Calculated properties

Formula; Space group; System; Method; Remark; Result
Ga1 O3 Sc1; R32; -; HSE06; -; computed band gap 5.7 eV
Mg1 Pb1 S3 Se3 Sn4; P2/m; -; PBEsol; -; formation energy -0.6 eV per atom
H6 La1 Na1 Ru1; F4̄3m; -; PET-OMAD-S (machine-learned potential); -; formation energy -0.4 eV per atom
Ti2NbBi; P4/mmm; -; r2SCAN; -; formation energy -0.2 eV per atom
Cu1 S1 Se1 Y1; Cmm2; -; HSE06; without LO-TO splitting; highest zone-center phonon frequency 328 cm⁻¹
As4 In2 Mg1 Sn1; I4̄2m; P = 0.5 GPa; PBE0+SOC; -; computed band gap 1.4 eV
Pb2ZnI6; P-31m; -; SCAN+rVV10; -; hole mass (harmonic mean over directions) 0.635 m_e
SrIrCuZn; R3m; -; PET-MAD-S 1.6 (machine-learned potential); without LO-TO splitting; highest zone-center phonon frequency 237 cm⁻¹